Calculated properties

Calculations on a carbon substitutional on gallium (C_Ga) in GaAs (gallium arsenide) (q = +1, n_def = 1 × 10²⁰ cm⁻³, no scattering by free carriers) with r²SCAN + T-matrix and Boltzmann transport (remark: this method missed its lab check on dopants that give free carriers; the defect's scattering is probably a little low) yield a reduction of the lattice thermal conductivity at 300 K of 30 % and an added thermal resistivity at 300 K of 10 m K/kW. With HSE06 (partly with r²SCAN force constants) + T-matrix and Boltzmann transport, we obtain for substitutional titanium (Ti_Ge) in Ge (germanium) (charge state 0, 1×10²⁰ defects per cm³) (remark: the same calculation in r2SCAN missed its lab check; from a small supercell, whose images affect the defect strongly) a reduction of the lattice thermal conductivity at 300 K of 45 % and an added thermal resistivity at 300 K of 12 m K/kW. Calculations on a vacancy on Zn's site in ZnInGaO4 (space group R3m) (ordered model, charge -2, no free-carrier scattering, 1e20 defects/cm³, averaged over directions) with r²SCAN + T-matrix and Boltzmann transport (remark: this method missed its lab check on dopants that give free carriers; the defect's scattering is probably a little low; the real, disordered material conducts heat much less well; probably a little high, from the phonon mesh; a lower structure may have been missed; this charge state may not be the stable one) yield a reduction of the lattice thermal conductivity at 300 K of 25 % and an added thermal resistivity at 300 K of 14 m K/kW. Calculations on substitutional tellurium (Te_Si) in Si (silicon) (q = +2, n_def = 1 × 10²⁰ cm⁻³, no scattering by free carriers) with HSE06 (partly with r²SCAN force constants) + T-matrix and Boltzmann transport (remark: the same calculation in r2SCAN missed its lab check on dopants that give free carriers) yield a reduction of the lattice thermal conductivity at 300 K of 58 % and an added thermal resistivity at 300 K of 8.0 m K/kW. Calculations on a strontium substitutional on magnesium (Sr_Mg) in MgO (magnesium oxide) (charge state 0, 1×10²⁰ defects per cm³) with r²SCAN + T-matrix and Boltzmann transport (remark: this method missed its lab check) yield a reduction of the lattice thermal conductivity at 300 K of 27 % and an added thermal resistivity at 300 K of 6.9 m K/kW. Calculations on an yttrium substitutional on tin (Y_Sn) in tetragonal rutile tin dioxide (charge state -1, free-carrier scattering neglected, defect concentration 1 × 10²⁰ cm⁻³, directionally averaged) with HSE06 (partly with r²SCAN force constants) + T-matrix and Boltzmann transport (remark: the same calculation in r2SCAN missed its lab check on dopants that give free carriers; the defect's scattering is probably a little low) yield a reduction of the lattice thermal conductivity at 300 K of 14 % and an added thermal resistivity at 300 K of 3.3 m K/kW. With HSE06 (partly with r²SCAN force constants) + T-matrix and Boltzmann transport, we obtain for interstitial H in monoclinic ZrO2 (space group P21/c) (charge +1, no free-carrier scattering, 1e20 defects/cm³, averaged over directions) (remark: the same calculation in r2SCAN missed its lab check on dopants that give free carriers; the defect's scattering is probably a little low; the host's anharmonic force constants fit less well than usual) a reduction of the lattice thermal conductivity at 300 K of 3.2 % and an added thermal resistivity at 300 K of 2.9 m K/kW. Calculations on a silicon substitutional on indium (Si_In) in InP (indium phosphide) (q = +1, n_def = 1 × 10²⁰ cm⁻³, no scattering by free carriers) with HSE06 (partly with r²SCAN force constants) + T-matrix and Boltzmann transport (remark: the same calculation in r2SCAN missed its lab check on dopants that give free carriers; the defect's scattering is probably a little low) yield a reduction of the lattice thermal conductivity at 300 K of 53 % and an added thermal resistivity at 300 K of 16 m K/kW. With HSE06 (partly with r²SCAN force constants) + T-matrix and Boltzmann transport, we obtain for Cd on Al's site in α-Al2O3 (space group R-3c) (charge -1, no free-carrier scattering, 1e20 defects/cm³, averaged over directions) (remark: the same calculation in r2SCAN missed its lab check on dopants that give free carriers; the defect's scattering is probably a little low; may not be converged in the phonon mesh) a reduction of the lattice thermal conductivity at 300 K of 28 % and an added thermal resistivity at 300 K of 11 m K/kW. Calculations on a sodium substitutional on silicon (Na_Si) in 3C-silicon carbide (neutral charge state, spin moment 3 μB, defect density 1×10²⁰ cm⁻³) with PBEsol (partly with r²SCAN force constants) + T-matrix and Boltzmann transport (remark: the same calculation in r2SCAN missed its lab check; leaves out scattering by the defect's spin or reorientation; may not be converged in the phonon mesh; the change in the bonds probably reaches beyond the atoms calculated; from a small supercell, whose images affect the defect strongly) yield a reduction of the lattice thermal conductivity at 300 K of 58 % and an added thermal resistivity at 300 K of 2.9 m K/kW. Calculations on substitutional calcium (Ca_C) in diamond (carbon) (q = -2, n_def = 1 × 10²⁰ cm⁻³, no scattering by free carriers) with r²SCAN + T-matrix and Boltzmann transport (remark: this method missed its lab check on dopants that give free carriers) yield a reduction of the lattice thermal conductivity at 300 K of 80 % and an added thermal resistivity at 300 K of 1.7 m K/kW. Calculations on interstitial W in zinc-blende GeSi (space group F-43m) (ordered model, neutral, 1e20 defects/cm³) with HSE06 (partly with r²SCAN force constants) + T-matrix and Boltzmann transport (remark: the same calculation in r2SCAN missed its lab check; from a small supercell, whose images affect the defect strongly; the real, disordered material conducts heat much less well) yield a reduction of the lattice thermal conductivity at 300 K of 74 % and an added thermal resistivity at 300 K of 22 m K/kW. With HSE06 (partly with r²SCAN force constants) + T-matrix and Boltzmann transport, we obtain for a carbon substitutional on nitrogen (C_N) in β-silicon nitride (N site at Wyckoff 2c (C3 axis), q = 0, 1 unpaired e⁻, 1×10²⁰ defects/cm³, orientational average) (remark: the same calculation in r2SCAN missed its lab check; leaves out scattering by the defect's spin or reorientation; this method makes the pure crystal's conductivity far too high; a defect's relative effect may be much too large) a reduction of the lattice thermal conductivity at 300 K of 13 %. Calculations on F on As's site in zinc-blende InAs (space group F-43m) (charge +2, F relaxed off the site, no free-carrier scattering, 1e20 defects/cm³) with HSE06 (partly with r²SCAN force constants) + T-matrix and Boltzmann transport (remark: the same calculation in r2SCAN missed its lab check on dopants that give free carriers; the defect's scattering is probably a little low) yield a reduction of the lattice thermal conductivity at 300 K of 66 % and an added thermal resistivity at 300 K of 73 m K/kW. With r²SCAN + T-matrix and Boltzmann transport, we obtain for a phosphorus substitutional on zinc (P_Zn) in ZnO (zinc oxide) (charge state +3, free-carrier scattering neglected, defect concentration 1 × 10²⁰ cm⁻³, directionally averaged) (remark: this method missed its lab check on dopants that give free carriers; the defect's scattering is probably a little low) a reduction of the lattice thermal conductivity at 300 K of 52 % and an added thermal resistivity at 300 K of 23 m K/kW. Calculations on the As vacancy in AlAs (aluminum arsenide) (q = +3, n_def = 1 × 10²⁰ cm⁻³, no scattering by free carriers) with PBEsol (partly with r²SCAN force constants) + T-matrix and Boltzmann transport (remark: the same calculation in r2SCAN missed its lab check on dopants that give free carriers; the defect's scattering is probably a little low; a lower structure may have been missed; this charge state may not be the stable one) yield a reduction of the lattice thermal conductivity at 300 K of 74 % and an added thermal resistivity at 300 K of 40 m K/kW. Calculations on an iron substitutional on boron (Fe_B) in BN (boron nitride) (space group F-43m, no. 216) (neutral charge state, spin moment 5 μB, defect density 1×10²⁰ cm⁻³) with PBEsol (partly with r²SCAN force constants) + T-matrix and Boltzmann transport (remark: the same calculation in r2SCAN missed its lab check; leaves out scattering by the defect's spin or reorientation) yield a reduction of the lattice thermal conductivity at 300 K of 59 % and an added thermal resistivity at 300 K of 1.6 m K/kW. Calculations on a selenium substitutional on nitrogen (Se_N) in GaN (gallium nitride) (charge state +1, free-carrier scattering neglected, defect concentration 1 × 10²⁰ cm⁻³, directionally averaged) with HSE06 (partly with r²SCAN force constants) + T-matrix and Boltzmann transport (remark: the same calculation in r2SCAN missed its lab check on dopants that give free carriers; the defect's scattering is probably a little low) yield a reduction of the lattice thermal conductivity at 300 K of 48 % and an added thermal resistivity at 300 K of 3.9 m K/kW. Calculations on a beryllium substitutional on aluminum (Be_Al) in AlSb (aluminum antimonide) (q = -1, n_def = 1 × 10²⁰ cm⁻³, no scattering by free carriers) with PBEsol (partly with r²SCAN force constants) + T-matrix and Boltzmann transport (remark: the same calculation in r2SCAN missed its lab check on dopants that give free carriers; the defect's scattering is probably a little low) yield a reduction of the lattice thermal conductivity at 300 K of 16 % and an added thermal resistivity at 300 K of 4.7 m K/kW. With r²SCAN + T-matrix and Boltzmann transport, we obtain for Hf on B's site in cubic BAs (space group F-43m) (charge +1, Hf relaxed off the site, no free-carrier scattering, 1e20 defects/cm³) (remark: this method missed its lab check on dopants that give free carriers) a reduction of the lattice thermal conductivity at 300 K of 94 % and an added thermal resistivity at 300 K of 11 m K/kW. With r²SCAN + T-matrix and Boltzmann transport, we obtain for a zirconium substitutional on boron (Zr_B) in zinc-blende boron phosphide (1×10²⁰ cm⁻³ defects in the +1 charge state, Zr displaced from the lattice site on relaxation, without phonon–carrier scattering) (remark: this method missed its lab check on dopants that give free carriers) a reduction of the lattice thermal conductivity at 300 K of 74 % and an added thermal resistivity at 300 K of 6.1 m K/kW. With PBEsol (partly with r²SCAN force constants) + T-matrix and Boltzmann transport, we obtain for C on O's site in monoclinic HfO2 (space group P21/c) (threefold O site, charge -2, no free-carrier scattering, 1e20 defects/cm³, averaged over directions) (remark: the same calculation in r2SCAN missed its lab check on dopants that give free carriers; the defect's scattering is probably a little low; the host's anharmonic force constants fit less well than usual) a reduction of the lattice thermal conductivity at 300 K of 17 % and an added thermal resistivity at 300 K of 16 m K/kW. Calculations on O on N's site in wurtzite AlN (space group P63mc) (charge +1, no free-carrier scattering, 1e20 defects/cm³, averaged over directions) with HSE06 (partly with r²SCAN force constants) + T-matrix and Boltzmann transport (remark: the same calculation in r2SCAN missed its lab check on dopants that give free carriers; the defect's scattering is probably a little low) yield a reduction of the lattice thermal conductivity at 300 K of 14 % and an added thermal resistivity at 300 K of 0.46 m K/kW. Calculations on a titanium substitutional on aluminum (Ti_Al) in zinc-blende aluminum phosphide (q = +1, n_def = 1 × 10²⁰ cm⁻³, no scattering by free carriers) with r²SCAN + T-matrix and Boltzmann transport (remark: this method missed its lab check on dopants that give free carriers; the defect's scattering is probably a little low) yield a reduction of the lattice thermal conductivity at 300 K of 44 % and an added thermal resistivity at 300 K of 7.3 m K/kW. With PBEsol (partly with r²SCAN force constants) + T-matrix and Boltzmann transport, we obtain for a copper interstitial defect (Cuᵢ) in bixbyite indium oxide (space group Ia-3, no. 206) (q = +1, n_def = 1 × 10²⁰ cm⁻³, no scattering by free carriers) (remark: the same calculation in r2SCAN missed its lab check on dopants that give free carriers; the defect's scattering is probably a little low; rough, as an atom is too loosely held to be harmonic) a reduction of the lattice thermal conductivity at 300 K of 47 % and an added thermal resistivity at 300 K of 69 m K/kW.